Calculated properties

At the DFT-HSE06 level, La hopping between interstitial positions in anatase (titanium(IV) oxide) (path: the lowest for long-range travel within one plane, charge +3) (remark: a rival form or path lies close; not checked against measurements) shows a migration volume (positive if pressure raises the barrier) of -7.6 Å³, a slope of the migration barrier with tensile biaxial strain in the (001) plane of -7 meV/%, a slope of the migration barrier with tensile strain under uniaxial stress along [100] (minimum over orientations) of -52 meV/% and a slope of the migration barrier with tensile strain under uniaxial stress along [100] (maximum over orientations) of 46 meV/%.
At the TASK level, an O vacancy near the amorphous-Al2O3/bixbyite-In2O3(001) interface (distance from interface 1 into the amorphous Al2O3: 0.1 Å) (remark: one site in one model; a metastable level in HSE06; includes a wider rearrangement of the stack; the same calculation in HSE06 missed its lab check) shows a transition level above valence band of bixbyite In2O3 (+1/0) of 1.66 eV.
According to harmonic transition-state theory on RPBE//rev-vdW-DF2, the HfSi(210) surface reaction CH2* → CH* + H* (Si-terminated slab, cell edges b < c < a) has a log10 of the forward rate constant in s⁻¹ (200 °C) of 3.6, a log10 of the forward rate constant in s⁻¹ (300 °C) of 5.3, a log10 of the forward rate constant in s⁻¹ (400 °C) of 6.5 and a log10 of the backward rate constant in s⁻¹ (300 °C, per site at unit coverages) of 7.2.
According to DFT-r2SCAN, Si dangling bond back-bonded to two N and one O near the Si2N2O/Si(001) interface (3.4 Å into the amorphous Si2N2O from interface 2, total charge 0, reaction: Si• + HF → Si-F + H) (remark: one path at one site in one model; the released atom ends up bonded, not free; an end point may not be fully relaxed; more than one step, with one saddle converged; not checked against measurements) has a reverse barrier of 2.10 eV.
At the DFT-r2SCAN level, a Zn atom (bonded to 4 O; 3.97 Å from the defect) at an O vacancy holding one H (charge -1; as H on metal; the missing O was bonded to 1 In, 2 Ga and 1 Zn; nearest metals Zn at 1.6 Å, Ga at 2.0 Å, Ga at 2.1 Å, In at 2.5 Å and Ga at 2.9 Å) in amorphous oxide with a metal composition of In:Ga:Zn = 2:3:1 (remark: not checked against measurements; a learned potential made the glass; it may ionize in a larger cell; metals trap two of the electrons, and in HSE06 such forms are almost never as stable as charge +1; without the cell's charged background, about 0.2 eV higher per unit of positive charge; with the core hole its sign may differ) shows an initial-state Zn 1s binding-energy shift (relative to its element's mean in the defect-free film) of 0.17 eV and an initial-state Zn 1s binding-energy shift (relative to the same atom without the defect) of -0.01 eV.
At the DFT-r2SCAN level, an O atom (of a hydroxyl; neighbours Ga at 1.84 Å (which has 4 O), Zn at 2.08 Å (4 O); H at 0.981 Å; 0.98 Å from the defect) at interstitial H (charge +1; as a hydroxyl; nearest metals Ga at 2.4 Å, Zn at 2.5 Å, Ga at 3.0 Å, Ga at 3.1 Å and Ga at 3.2 Å) in amorphous gallium zinc oxide with an atomic Ga:Zn ratio of 5:1 (remark: not checked against measurements; a learned potential made the glass; without the cell's charged background, about 0.2 eV higher per unit of positive charge; with the core hole its sign may differ) shows an initial-state O 1s binding-energy shift (relative to its element's mean in the defect-free film) of 1.09 eV and an initial-state O 1s binding-energy shift (relative to the same atom without the defect) of 1.50 eV.
At the rev-vdW-DF2 on r²SCAN+rVV10 geometries level, one Zr atom on a free-standing octahedral (1T) SnS2 monolayer missing one S atom from the upper face and a nearest S atom from the lower face (remark: the same calculation in r2SCAN+rVV10 missed its lab check) shows an energy relative to the free atom (at the transition state for passing through) of -6.33 eV and an energy relative to an adatom on the pristine sheet (at the transition state for passing through) of 0.61 eV.
At the harmonic transition-state theory on r²SCAN+rVV10//rev-vdW-DF2 level, the reaction CH3CH2I* → CH3CHI* + H* on Ir(111) precovered with 2.5 Me-amd per nm² (1.61 nm² cell, Me-amd: N,N'-dimethylacetamidinate) (remark: the same calculation in rev-vdW-DF2 missed its lab check on clean surfaces' barriers; any barrier to entering the layer is left out) shows a log10 of the reaction probability per collision from the gas (300 °C, if the layer doesn't block it) of -4.0.
At the HSE06-D3(BJ)//r²SCAN+rVV10 with a CCSD(T) cluster correction level, the etch step (*Si)2SiCl2 + Br(g) → (*Si)SiBrCl2 + *Si• (Br• breaking the Si-Si back bond; once the site has reacted with 1 Cl2) on Si(100) 2×1 with both atoms of every dimer bearing one Cl (1.18 nm² slab cell) (remark: not checked against measurements; includes the strain of a crowded layer; without the halogen atom's spin-orbit coupling) shows an adsorption energy before reaction (negative if bound) of -0.21 eV.
At the DFT-r2SCAN level, a Ga atom (bonded to 5 O; 3.67 Å from the defect) at an O vacancy (charge +2; the missing O was bonded to 1 In and 2 Ga; nearest metals Ga at 2.5 Å, In at 2.7 Å, In at 3.4 Å, Ga at 3.6 Å and Ga at 3.7 Å) in amorphous indium gallium oxide with an atomic In:Ga ratio of 1:5 (remark: not checked against measurements; a learned potential made the glass; includes a lasting rearrangement of the glass; without the cell's charged background, about 0.2 eV higher per unit of positive charge; with the core hole its sign may differ) shows an initial-state Ga 1s binding-energy shift (relative to its element's mean in the defect-free film) of -0.05 eV and an initial-state Ga 1s binding-energy shift (relative to the same atom without the defect) of -0.11 eV.
At the r²SCAN+rVV10//rev-vdW-DF2 level, C2H2* → CHC* + H* on Al/Cu-terminated θ-CuAl2(101) (remark: the same calculation in rev-vdW-DF2 missed its lab check) shows an activation barrier from the adsorbed reactant of 1.85 eV and an energy of the transition state relative to the gas-phase reactant of -0.39 eV.
According to DFT-HSE06, interstitial Si near the interface of Si4O5N2 on Si(001) (1.6 Å into the Si from interface 1, bonded to 1 N + 1 O + 1 Si at charge +2, bonded to 2 Si at charge -1) (remark: one site in one model; one charge is only metastable; the defect moves or rebonds away from this site; this method missed its lab check; includes rebonding) has a vertical level above valence band of Si (charge +1 to 0) of 0.57 eV, a relaxation energy after the vertical transition (charge +1 to 0) of 1.43 eV and a mass-weighted displacement ΔQ between the charge states (+1/0) of 21.6 amu^½ Å.
At the RPBE at r²SCAN's lattice level, the (Al_{Zn} + H_{i}) complex in cubic zinc monosulfide (charge 0, C3v symmetry, local vibrational mode: the 2nd highest of 5, a bend or wag of H across its bond to Al, 2-fold degenerate) shows a harmonic wavenumber (64-site cell, one k-point) of 872 cm-1.
At the RPBE level, diffusion of silicon along the Σ3 (112)[1-10] symmetrical tilt grain boundary in face-centered cubic rhodium (remark: the same calculation in r2SCAN missed its lab check) shows an activation energy including any defect formation (along [1-10]) of 1.55 eV, an activation energy including any defect formation (along [11-1]) of 2.02 eV, an activation energy in the easiest direction minus the bulk's of -1.07 eV and an activation energy in the easiest direction minus the bulk's, plus the segregation energy of -1.47 eV.
At the DFT-r2SCAN level, antipolar orthorhombic Pbca Hf0.5Zr0.5O2 with an uncompensated oxygen-vacancy concentration of 1.56% of O sites (coherent with the (001) plane of the polar phase at 0% biaxial strain, in its own most stable orientation, one SQS supercell (Hf16Zr16O63)) (remark: not checked against measurements) shows a shortest edge of the pseudocubic cell of 5.027 Å, a middle edge of the pseudocubic cell of 5.052 Å and a longest edge of the pseudocubic cell of 5.264 Å.
At the r²SCAN on r²SCAN+rVV10 geometries level, a C atom (bonded to H and 2 C; one of 5 alike) of intact adsorbed benzaldehyde on ZrO2(-111) (monoclinic, hydroxylated, bridging OH at 4.5 nm⁻²) (coverage 0.75 × 10¹⁴ cm⁻²) (remark: a bond of the surface opens) shows a Bader charge of C (ground state) of -0.10 e, a Bader charge of C (with the core hole, counting its charge) of -1.24 e, an adsorbate's gain of Bader electrons with the core hole (which overstates the charge transfer) of 0.15 and a range of the initial-state C 1s shifts over the like atoms (highest less lowest) of 0.20 eV.